Computed values

crystal  space group  theory  result
ThRh2B2  I4/mmm  PBEsol  volume 14.2 Å³ per atom
calcite-type ScBO3  R-3c  r²SCAN+rVV10  static dielectric constant 12.9